Calculated properties

* Hf2CoSn (010) (P2_1/m), 7.2 Å film: HSE06 hybrid DFT density of states within about 0.2 eV of the Fermi level 0.446 states/eV per atom
* Ti2NbRh3 (110) (P4/mmm), 8.2 Å film: DFT-LDA density of states within about 0.2 eV of the Fermi level 0.912 states/eV per atom
* ScPo (scandium polonide) (P6_3/mmc), (11-20)-oriented surface, 8.0 Å film: BEEF-vdW density of states within about 0.2 eV of the Fermi level 0.796 states/eV per atom
* LaScPd2 (110) (P4/mmm), 11.9 Å film: r2SCAN+SOC density of states within about 0.2 eV of the Fermi level 0.816 states/eV per atom
* Pt3Cu4 (I4/mmm): optB88-vdW density of states within about 0.2 eV of the Fermi level 0.593 states/eV per atom
* V2CoNi2Si4 (I4mm): HSE06 hybrid DFT density of states within about 0.2 eV of the Fermi level 0.339 states/eV per atom
* BaMg2 (P63/mmc), (10-10) surface, 5.7 Å film: N12 density of states within about 0.2 eV of the Fermi level 1.047 states/eV per atom
* Zr2Ge, (101)-cut slab, about 10 Å thick: rMGGAC density of states within about 0.2 eV of the Fermi level 0.627 states/eV per atom